First-principles data

Q: What does DFT-r2SCAN give for Mo13Cr3 (Amm2)?
A: The magnetization M is 0.01 μB/atom.

Q: What does r2SCAN+rVV10 give for (SF3)(BF4) (trifluorosulfonium tetrafluoroborate) (Pnma)?
A: The E_f is -2.39 eV/atom.
Experiment gives (SF3)(BF4) (phase not stated) a formation enthalpy of -2025 kJ/mol (298 K).

Task: estimate the DFT-r2SCAN result for a (110)-oriented Ba2Ir3O9 surface (I23).
Answer: surface formation energy 1.08 J m⁻²

Task: estimate the r2SCAN+U result for a neutral V_{O} center in LiNi3AlO5 (C2/m).
Answer: vacancy-induced change in total magnetic moment 0.00 Bohr magnetons